DFT results

PBEsol+D3(BJ) predicts that Mg2Hg5S7 [R3m] has a cell volume per atom of 24.2 Å3/atom.

GGA-PBEsol gives ScInGaN₃ [P3m1, no. 156] (external pressure of 6 GPa) a cell volume per atom of 10.8 Å3/atom.

r²SCAN gives Y₃AgO₆ [P2/m, no. 10] (in the unit cell of La₃AgO₆) an average distance from each atom to its closest neighbor of 2.165 Å and an average first-shell bond length around the Y site of 2.451 Å.

GGA-PBEsol gives InAl3O6 [Cm] a direction-averaged hole mass m_h (harmonic mean) of 2.863 m₀, a polycrystalline shear modulus in the Voigt-Reuss-Hill approximation of 76.05 GPa, an E_Hill of 198.0 GPa, a Poisson's ratio (Voigt–Reuss–Hill average) of 0.301, a longitudinal sound speed in the polycrystalline material of 7.644 km/s and an isotropic aggregate V_S of 4.074 km/s.

SCAN gives MgGeP2 [I-42d] (+0.75% shear strain between [100] and [001]) a calculated minimum vertical band gap of 1.714 eV. Measurements on unstrained MgGeP2 (sphalerite, F-43m) find a band gap of 2.0 eV.

r²SCAN predicts that Fe₄PtNi [Cmmm, no. 65] (remark: without LO-TO splitting) has a highest Γ-point phonon frequency of 299 cm-1.

WC predicts that Y₂AgAuTe [P-6m2, no. 187] has a cell volume per atom of 25.7 Å3/atom.

GGA-PBEsol predicts that Au₂CuZn [P4/mmm, no. 123] has a formation enthalpy of -0.14 eV atom⁻¹.

HSE predicts that MgPt₂Cd [I4/mmm, no. 139] (remark: without LO-TO splitting) has a highest Γ-point phonon frequency of 271 cm-1.

HSE gives Ca₅SSe₄ [Immm, no. 71] a calculated energy gap of 3.07 eV.

MACE-MPA-0 (machine-learned potential) gives LaC₈ [P6/mmm, no. 191] (remark: without LO-TO splitting) a highest Γ-point phonon frequency of 1174 cm-1.

rVV10 gives ZrMo₂O₈ [C2/m, no. 12] (shear strain of +2.25% between the [100] and [010] directions) a strain energy per atom of 0.956 meV per atom and a tangential stress of 0.897 GPa.

mBEEF predicts that PtFe₂Pd [P4/mmm, no. 123] has a calculated energy gap of 0.00 eV.

GGA-PBEsol gives W2CSi [Pmc21] an electronic DOS in a window of about ±0.2 eV centered on the Fermi energy of 0.406 states/eV per atom.

GGA-PBEsol predicts that Li₂InAlSe₃S [Cm, no. 8] has a calculated energy gap of 1.52 eV.

HSE gives GePtO₄ [I4₁md, no. 109] a calculated energy gap of 2.83 eV.